Computed values

PET-OMat-S (machine-learned potential) predicts that NbPdZn2 in P4/mmm has a compression modulus of 139 GPa. HSE06 gives Ti4AlO2S in P-6m2 a compression modulus of 181 GPa. r²SCAN predicts that MgCdSTe in R3m has a compression modulus of 46 GPa. PBEsol predicts that CsSbZn in P63/mmc has a compression modulus of 28 GPa. PET-OMat-S (machine-learned potential) predicts that CdGa3In2Sr2Zn2 in C2 has a compression modulus of 40 GPa. PBEsol predicts that Sc4P3N in Pm-3m has a compression modulus of 115 GPa. PBEsol predicts that HfN3Nb2 in P-6m2 has a compression modulus of 317 GPa. PBEsol gives TiAgAl2 in P4mm a compression modulus of 108 GPa. PBEsol predicts that Cu2HgSSe3Si in Cm has a compression modulus of 72 GPa. MACE-MPA-0 (machine-learned potential) predicts that Hf2SnPbO8 in C2 (remark: doubtful) has a compression modulus of 172 GPa. PBEsol gives MgWRu2 in P4/mmm a compression modulus of 190 GPa. PBEsol gives Be2Br3Cl3Cs2 in P1 a compression modulus of 9 GPa.